Computed values

| compound | functional | remark | activation energy for migration of the Cl–vacancy pair on Ir sites [eV] |
|---|---|---|---|
| volume diffusion of Cl in fcc Ir | PBEsol | the same calculation in r2SCAN missed its lab check | 3.26 |